Computed values

compound	system	functional	remark	result
Li–S pair (neutral atoms, isolated)	lowest electronic state found, relative to the separate atoms	scalar-relativistic PBE0	not checked against measurements	interaction energy (0.25 Å apart) 805.4 eV; interaction energy (0.3 Å apart) 568.6 eV; interaction energy (0.35 Å apart) 408.6 eV; interaction energy (0.4 Å apart) 296.7 eV; interaction energy (0.45 Å apart) 217.5 eV; interaction energy (0.5 Å apart) 161.3 eV
Mn–Te pair (neutral atoms, isolated)	lowest electronic state found, relative to the separate atoms	scalar-relativistic ωB97M-V	not checked against measurements	interaction energy (1.3 Å apart) 47.45 eV; interaction energy (1.4 Å apart) 31.00 eV; interaction energy (1.5 Å apart) 20.15 eV; interaction energy (1.6 Å apart) 12.62 eV; interaction energy (1.8 Å apart) 3.970 eV; interaction energy (2 Å apart) 0.131 eV